Compound	Case	Functional	Average Hf–F bond length [angstrom]	Mean bond length ⟨Hf–OH⟩ [angstrom]	Mean hafnium–oxygen distance for inner-sphere water ligands [angstrom]	Total number of HBs donated to the outer solvating waters	Count of accepted hydrogen bonds from outer-sphere water
HfF(OH)(H₂O)₅²⁺ (aq)	pentagonal bipyramidal, singlet	B3LYP-D4/C-PCM with 12 explicit outer waters	2.035	1.993	2.231	9	1